Task: estimate the LAK result for ordered Cs0.6Li0.4I (Imm2).
Answer: theoretical bandgap energy 4.4 eV

Task: estimate the GGA-PBEsol result for YSbO3 (R3m).
Answer: ΔE_f -2.4 eV atom⁻¹